tetragonal Sr$_2$Sc$_2$Bi$_2$S [I4/mmm, tetragonal], neutral point defect V$_\text{Sc}$, 35-atom supercell, referenced to the pure elements
functional: DFT-PBEsol
formation energy: 0.4 eV

monoclinic TiAl$_7$ [P2/m, monoclinic], point defect Ta$_\text{Ti}$, 1-in-4 replacement
functional: WC
density of states within about 0.4 eV of the Fermi level: 0.467 states/eV per atom

monoclinic B$_6$P$_5$Sb [Cm, monoclinic], point defect Ge$_\text{P}$ (site 4 of 5), 1-in-10 replacement
functional: DFT-PBEsol
calculated widest gap near the Fermi level: 0.294 eV
calculated gap between filled and empty levels: 0.000 eV

orthorhombic NaAuGe [Imm2, orthorhombic], neutral point defect V$_\text{Ge}$, 24-atom supercell, referenced to the pure elements
functional: PET-OMat-S (machine-learned potential)
formation energy: 0.9 eV

Pd4Cu3In2 [C2/m], (100) surface, 8.0 Å film
functional: MACE-MPA-0 (machine-learned potential)
surface energy: 1.2 J/m2

rhombohedral HfTi$_3$Cr$_3$N$_7$ [R3m, rhombohedral]
functional: PBEsol+DMFT
largest lasting moment of a d shell in the paramagnet: 2.227 μB
largest instantaneous moment of a d shell: 2.656 μB

K6H4ClF [C2/m]
functional: DFT-HSE06
bulk modulus: 16 GPa

triclinic Na$_2$MgH$_4$Se$_2$O$_{10}$ [P-1, triclinic], point defect Ca$_\text{Na}$, 1-in-4 replacement
functional: DFT-PBEsol
net spin moment of the cell: 1 μB
largest spin moment on one atom: 0.332 μB

trigonal Ti$_3$TaIn$_2$ [P-3m1, trigonal], (11-20)-oriented surface, 9.3 Å thick film
functional: DFT-r2SCAN
work function: 4.6 eV

tetragonal Y$_2$TaNbSi$_2$ [P-4m2, tetragonal], neutral point defect Ta$_\text{i}$, 24-atom supercell, referenced to the pure elements
functional: DFT-HSE06
remark: doubtful: it includes the strain energy of another functional's geometry
formation energy: 4.7 eV

orthorhombic NbVC [Pnma, orthorhombic], (100)-oriented surface, 15.7 Å thick film
functional: SevenNet-l3i5 (machine-learned potential)
surface energy: 2.9 J/m2

trigonal HfZr$_2$B$_6$ [P-31m, trigonal], neutral point defect V$_\text{Zr}$, supercell of 27 atoms
functional: DFT-r2SCAN
density of states within about 0.4 eV of the Fermi level: 0.174 states/eV per atom

chalcopyrite CdSiAs2 [I-42d]
functional: DFT-HSE06
formation energy: -0.2 eV/atom
expt.: formation enthalpy -74.5 kJ/mol

orthorhombic Zn$_2$GaNO$_2$ [Cmc2$_1$, orthorhombic], (100)-oriented surface, 4.8 Å thick film
functional: DFT (LDA)
calculated smallest direct gap: 1.605 eV

orthorhombic Ba$_4$Ga$_3$Ge [Pmm2, orthorhombic], neutral point defect V$_\text{Ga}$ (site 2 of 3), 32-atom supercell, referenced to the pure elements
functional: DFT-PBEsol
formation energy: 1.1 eV

hexagonal Ti$_4$BiN$_2$S [P-6m2, hexagonal], point defect Sn$_\text{Ti}$ (site 1 of 2), 1-in-16 replacement
functional: PET-OMAD-S (machine-learned potential)
substitution energy: 5.7 eV